Formula; Symmetry; Case; Method; Remark; Formation energy [eV/atom]
Ba4Pt intermetallic; Pm-3m, #221; -; MS-B86bl; -; -0.34
Ru7Cu intermetallic; Fm-3m, #225; -; r²SCAN; -; 0.26
TiNi2Au intermetallic; P4/mmm, #123; -; SevenNet-0 (machine-learned potential); -; -0.37
Cs2BiSbO4; C2; -; r²SCAN; -; -1.55
ZrPt2S4Te2; C2/m; -; PBEsol; -; -0.58
titanium niobium molybdenum silicide (Ti2NbMoSi4); Pmmm, #47; -; MACE-MPA-0 (machine-learned potential); -; -0.41
NpPSe; P4/nmm, #129; -; PET-OMat-S (machine-learned potential); -; -0.96
Ni9ZnIn2 intermetallic; P4/mmm, #123; -; PET-OMat-S (machine-learned potential); -; -0.06
CuAg2Se; C2/m; -; LDA; doubtful: it includes the strain energy of another functional's geometry; 0.05
ZrPtNi3Pd intermetallic; Cm, #8; ordering with Cm symmetry, 42% of pairs unlike; PET-OMat-S (machine-learned potential); -; -0.47
RbTeO4F; P-1, #2; -; r²SCAN; doubtful: it includes the strain energy of another functional's geometry; -1.05
sodium lanthanum thallium telluride (NaLa2TlTe4); P2/m, #10; -; PBEsol; -; -1.21
MoNi3 intermetallic; Pmmn, #59; -; LDA; doubtful: it includes the strain energy of another functional's geometry; -0.14
NiSiP2; P-4m2, #115; -; GAM; -; -0.14
Nb2Ni5Al intermetallic; Pmmm, #47; -; PBEsol; -; -0.18
Nb5IrGa2; I4/mmm; -; optB88-vdW; doubtful: it includes the strain energy of another functional's geometry; -0.18
lead magnesium selenide (PbMgSe2); Pmc2_1, #26; -; HSE06; -; -0.92
Sb2S2Se; R-3m, #166; -; RPA@r2SCAN; -; -0.25
Y3Mg4Al2 intermetallic; C2/m, #12; -; r²SCAN; -; -0.24
HgGeSe; P21/m; -; PET-OMat-S (machine-learned potential); doubtful: it relaxed to a cell whose proportions differ from the given one's by over 8%; -0.14
Ag6O2ClBr; Cmmm, #65; -; r²SCAN; doubtful; -0.27
LaH2Cl; R-3m, #166; -; HSE06+D3(BJ); doubtful: it includes the strain energy of another functional's geometry; -1.42
magnesium tin boride (MgSnB4); P6/mmm, #191; -; PET-MAD-S 1.6 (machine-learned potential); -; 0.23
SrCaZn2Cl8; I-4; -; LDA; doubtful: it includes the strain energy of another functional's geometry; -1.99